DFT results

Crystal  Symmetry  Method  Result
YbCa₂SbBr₃  P4/mmm, no. 123  r2SCAN+rVV10  ⟨V_Bader⟩(Ca) 14.5 Å³; ⟨V_Bader⟩(Yb) 18.1 Å³; ⟨V_Bader⟩(Sb) 48.7 Å³; ⟨V_Bader⟩(Br) 40.8 Å³
Ti8Mo2Rh  C2/m  DFT-r2SCAN  ⟨V_Bader⟩(Ti) 12.7 Å³; ⟨V_Bader⟩(Mo) 24.4 Å³; ⟨V_Bader⟩(Rh) 27.5 Å³
MgY₄Te₅  I4/m, no. 87  r2SCAN+rVV10  ⟨V_Bader⟩(Y) 17.4 Å³; ⟨V_Bader⟩(Mg) 7.0 Å³; ⟨V_Bader⟩(Te) 41.5 Å³
Rh₃MnH₄  Pm3̄m, no. 221  DFT-r2SCAN  ⟨V_Bader⟩(Mn) 9.4 Å³; ⟨V_Bader⟩(Rh) 14.3 Å³; ⟨V_Bader⟩(H) 3.1 Å³
Ba3Pd4Cu4  I-43m  DFT-r2SCAN  ⟨V_Bader⟩(Ba) 26.8 Å³; ⟨V_Bader⟩(Pd) 21.6 Å³; ⟨V_Bader⟩(Cu) 19.3 Å³
Pt₂LuSi  Pnma, no. 62  DFT-r2SCAN  ⟨V_Bader⟩(Lu) 13.3 Å³; ⟨V_Bader⟩(Pt) 21.4 Å³; ⟨V_Bader⟩(Si) 11.2 Å³
CuPdTiHf  P4mm, no. 99  DFT-r2SCAN  ⟨V_Bader⟩(Hf) 18.3 Å³; ⟨V_Bader⟩(Ti) 11.8 Å³; ⟨V_Bader⟩(Pd) 19.4 Å³; ⟨V_Bader⟩(Cu) 14.9 Å³
GdTlSiS₄  P2₁, no. 4  r2SCAN+rVV10  ⟨V_Bader⟩(Tl) 30.5 Å³; ⟨V_Bader⟩(Gd) 16.7 Å³; ⟨V_Bader⟩(Si) 5.3 Å³; ⟨V_Bader⟩(S) 29.6 Å³
Zr4MnBi2  I4/mcm  DFT-r2SCAN  ⟨V_Bader⟩(Zr) 17.8 Å³; ⟨V_Bader⟩(Mn) 19.8 Å³; ⟨V_Bader⟩(Bi) 38.2 Å³
MoCsSbO₆  Ima2, no. 46  DFT-r2SCAN  ⟨V_Bader⟩(Cs) 35.4 Å³; ⟨V_Bader⟩(Mo) 8.7 Å³; ⟨V_Bader⟩(Sb) 8.7 Å³; ⟨V_Bader⟩(O) 14.3 Å³
Rh₃Gd₇  P6₃mc, no. 186  DFT-r2SCAN  ⟨V_Bader⟩(Gd) 23.9 Å³; ⟨V_Bader⟩(Rh) 32.1 Å³
HfCaNa₂S₄  P2/m, no. 10  DFT-r2SCAN  ⟨V_Bader⟩(Na) 9.3 Å³; ⟨V_Bader⟩(Ca) 12.7 Å³; ⟨V_Bader⟩(Hf) 12.6 Å³; ⟨V_Bader⟩(S) 32.0 Å³
Mn₁₆GeC₄  C2/m, no. 12  DFT-r2SCAN  ⟨V_Bader⟩(Mn) 11.6 Å³; ⟨V_Bader⟩(Ge) 16.7 Å³; ⟨V_Bader⟩(C) 10.2 Å³
CeLaTl₂S₄  P2/m, no. 10  r2SCAN+rVV10  ⟨V_Bader⟩(Tl) 31.2 Å³; ⟨V_Bader⟩(La) 21.2 Å³; ⟨V_Bader⟩(Ce) 20.6 Å³; ⟨V_Bader⟩(S) 30.9 Å³
iron monoaluminide  Imma, no. 74  DFT-r2SCAN  ⟨V_Bader⟩(Fe) 16.7 Å³; ⟨V_Bader⟩(Al) 8.8 Å³
Bi₂TiZr₂Sc  I4mm, no. 107  DFT-r2SCAN  ⟨V_Bader⟩(Sc) 13.8 Å³; ⟨V_Bader⟩(Zr) 19.6 Å³; ⟨V_Bader⟩(Ti) 15.9 Å³; ⟨V_Bader⟩(Bi) 36.9 Å³